Simulation summary

| crystal | case | functional | remark | result |
|---|---|---|---|---|
| N atom transfer from adsorbed CH3C(CH2)(CH3)N to the Si-terminated TaSi2(10-12) surface, leaving CH3C(CH2)CH3* | - | rev-vdW-DF2 | the surface itself rearranges; the barrier may be far too high, as the path may not begin at the reactant's lowest pose | stretched C-N bond length in the TS geometry (bond breaking) 2.21 Å; ν‡ (magnitude of the imaginary frequency, fixed slab) 264 1/cm; net QTAIM charge on the adsorbate in the transition state -1.85 e; ZPE correction to the forward barrier -0.09 eV |
| single Ag adatom on clean AlN(10-10) | adsorbed without reacting with the surface | GGA-PBEsol | the same calculation in r2SCAN+rVV10 missed its lab check | binding energy relative to the free atom (positive = bound) 1.58 eV |
| one Zr atom on free-standing monolayer 1T-PtSe2 with one Se vacancy in the upper face | - | HSE06+rVV10 on r2SCAN+rVV10 geometries | the same calculation in r2SCAN+rVV10 missed its lab check; may not be converged | penetration transition-state energy vs. free atom -4.08 eV; ETS for penetration vs. adatom on the pristine sheet -0.50 eV |
| gas-phase dissociative ionization e⁻ + GaMe2(PH3) → GaMe2⁺ + PH3 + 2 e⁻ | - | PBE0-D3(BJ)//ωB97X-D3(BJ) | not checked against measurements | thermochemical threshold at 0 K 6.27 eV |